Compound  Space group  Case  Theory  Result
Sc2Ir5SnB2  P4/mbm  -  DFT (r2SCAN)  mass density 14.05 g/cm3; E_hull (compound itself excluded from the hull) -17 meV per atom; crystal binding energy relative to isolated atoms 6.74 eV/atom; Fermi-level density of states 0.21 per eV per atom
Mg₂Fe₂Se₅  C2, No. 5  -  r²SCAN+rVV10  mass density 4.24 g/cm3; E_hull (compound itself excluded from the hull) 167 meV per atom; crystal binding energy relative to isolated atoms 3.69 eV/atom
NbGe₅  P1, No. 1  -  DFT (r2SCAN)  mass density 6.41 g/cm3; E_hull (compound itself excluded from the hull) 324 meV per atom; crystal binding energy relative to isolated atoms 4.15 eV/atom; Fermi-level density of states 0.40 per eV per atom
Hg2GeBi4  Pm  -  r²SCAN+rVV10  mass density 9.87 g/cm3; E_hull (compound itself excluded from the hull) 37 meV per atom; crystal binding energy relative to isolated atoms 2.21 eV/atom; Fermi-level density of states 0.15 per eV per atom
TiFe2  P63/mmc  -  DFT (r2SCAN)  mass density 6.66 g/cm3; E_hull (compound itself excluded from the hull) 5 meV per atom; crystal binding energy relative to isolated atoms 4.88 eV/atom; Fermi-level density of states 0.64 per eV per atom
ordered Cu₂Te₀.₅Se₂.₅  Pmmn, No. 59  -  DFT (r2SCAN)  mass density 6.15 g/cm3; E_hull (compound itself excluded from the hull) 101 meV per atom; crystal binding energy relative to isolated atoms 3.11 eV/atom; Fermi-level density of states 0.64 per eV per atom
Ba₈CaCdSc₂Ru₂Mo₂O₂₄  Pmm2, No. 25  -  r²SCAN+U+rVV10  mass density 6.32 g/cm3; E_hull (compound itself excluded from the hull) 4 meV per atom
ZrSnGe2  C2/m  -  DFT (r2SCAN)  mass density 7.02 g/cm3; E_hull (compound itself excluded from the hull) 73 meV per atom; crystal binding energy relative to isolated atoms 4.57 eV/atom; Fermi-level density of states 0.29 per eV per atom
CaMn₂GeN₄  Cmcm, No. 63  -  DFT (r2SCAN)  mass density 5.27 g/cm3; E_hull (compound itself excluded from the hull) 185 meV per atom; crystal binding energy relative to isolated atoms 4.46 eV/atom
Ba₃La₂Sb₄  P2₁/c, No. 14  -  DFT (r2SCAN)  mass density 5.65 g/cm3; E_hull (compound itself excluded from the hull) 28 meV per atom; crystal binding energy relative to isolated atoms 4.08 eV/atom
CaLa3Mg5  P-3m1  -  DFT (r2SCAN)  mass density 3.51 g/cm3; E_hull (compound itself excluded from the hull) 13 meV per atom; crystal binding energy relative to isolated atoms 2.61 eV/atom; Fermi-level density of states 0.85 per eV per atom
CoPtGa₂O₆  R3, No. 146  -  r²SCAN+U  mass density 7.96 g/cm3; E_hull (compound itself excluded from the hull) 71 meV per atom
K₃OsNb₂O₉  P6₃/mmc, No. 194  -  DFT (r2SCAN)  mass density 5.49 g/cm3; E_hull (compound itself excluded from the hull) 12 meV per atom; crystal binding energy relative to isolated atoms 5.61 eV/atom
LaBiSbO₆  P2₁/c, No. 14  -  r²SCAN+rVV10  mass density 7.57 g/cm3; E_hull (compound itself excluded from the hull) 3 meV per atom; crystal binding energy relative to isolated atoms 5.11 eV/atom
CrAl₄C₄  P2₁/m, No. 11  -  DFT (PBEsol)  mass density 3.56 g/cm3; E_hull (compound itself excluded from the hull) 201 meV per atom; Fermi-level density of states 0.29 per eV per atom
Ag₂TaNbTe₅  P1̄, No. 2  -  r²SCAN+rVV10  mass density 8.07 g/cm3; E_hull (compound itself excluded from the hull) 46 meV per atom; crystal binding energy relative to isolated atoms 4.08 eV/atom; Fermi-level density of states 0.19 per eV per atom
SrNbWO₆  P4/mmm, No. 123  -  DFT (r2SCAN)  mass density 6.33 g/cm3; crystal binding energy relative to isolated atoms 6.52 eV/atom; Fermi-level density of states 0.16 per eV per atom
Mn₃Zn₂Ge₅  Amm2, No. 38  -  DFT (r2SCAN)  mass density 6.10 g/cm3; E_hull (compound itself excluded from the hull) 54 meV per atom; crystal binding energy relative to isolated atoms 3.25 eV/atom; Fermi-level density of states 0.29 per eV per atom
LaSc₃InN₅  P1, No. 1  -  DFT (r2SCAN)  mass density 5.26 g/cm3; E_hull (compound itself excluded from the hull) 71 meV per atom; crystal binding energy relative to isolated atoms 5.80 eV/atom; Fermi-level density of states 0.17 per eV per atom
In₃P₂  R3̄m, No. 166  -  r²SCAN+rVV10  mass density 6.10 g/cm3; E_hull (compound itself excluded from the hull) 124 meV per atom; crystal binding energy relative to isolated atoms 3.16 eV/atom; Fermi-level density of states 0.20 per eV per atom
Y₃BiO₆  P2₁, No. 4  -  r²SCAN+rVV10  mass density 6.23 g/cm3; E_hull (compound itself excluded from the hull) 54 meV per atom; crystal binding energy relative to isolated atoms 6.50 eV/atom
Mn₄NiCu₄  I4/mmm, No. 139  -  DFT (r2SCAN)  mass density 7.76 g/cm3; crystal binding energy relative to isolated atoms 3.72 eV/atom; Fermi-level density of states 0.472 per eV per atom
YScMnNiIr  P2/c, No. 13  -  DFT (r2SCAN)  mass density 8.00 g/cm3; E_hull (compound itself excluded from the hull) 50 meV per atom; crystal binding energy relative to isolated atoms 5.21 eV/atom; Fermi-level density of states 0.69 per eV per atom
MgScSbO₅  Cmc2₁, No. 36  -  r²SCAN+rVV10  mass density 4.45 g/cm3; E_hull (compound itself excluded from the hull) 53 meV per atom; crystal binding energy relative to isolated atoms 5.58 eV/atom
InVF6  R-3  -  DFT (r2SCAN)  mass density 4.29 g/cm3; E_hull (compound itself excluded from the hull) 5 meV per atom; crystal binding energy relative to isolated atoms 4.56 eV/atom
V₃Te  Pm3̄n, No. 223  -  DFT (r2SCAN)  mass density 8.00 g/cm3; E_hull (compound itself excluded from the hull) 130 meV per atom; crystal binding energy relative to isolated atoms 4.26 eV/atom; Fermi-level density of states 0.61 per eV per atom
LiV₃O₄  P4₁22, No. 91  -  r²SCAN+U  mass density 4.95 g/cm3
MnRu  Pmma, No. 51  no spin  DFT (r2SCAN)  mass density 10.77 g/cm3; crystal binding energy relative to isolated atoms 4.51 eV/atom; Fermi-level density of states 0.972 per eV per atom
VO₂F  P1, No. 1  -  DFT (r2SCAN)  mass density 3.51 g/cm3; crystal binding energy relative to isolated atoms 5.45 eV/atom
SrPbSn  P2/m, No. 10  -  r²SCAN+rVV10  mass density 6.85 g/cm3; E_hull (compound itself excluded from the hull) 42 meV per atom; crystal binding energy relative to isolated atoms 3.39 eV/atom; Fermi-level density of states 0.07 per eV per atom
LaTbMgAl  F4̄3m, No. 216  -  DFT (r2SCAN)  mass density 5.35 g/cm3; E_hull (compound itself excluded from the hull) 19 meV per atom; Fermi-level density of states 0.61 per eV per atom
LiV2O3  C2/m  -  r²SCAN+U  mass density 4.76 g/cm3; E_hull (compound itself excluded from the hull) -7 meV per atom; Fermi-level density of states 0.22 per eV per atom